With r2SCAN, we obtain for Y2FeB6 (Pbam) a mean Bader charge (Y) of 1.73 e, a mean Bader charge (Fe) of 0.34 e and a mean Bader charge (B) of -0.63 e.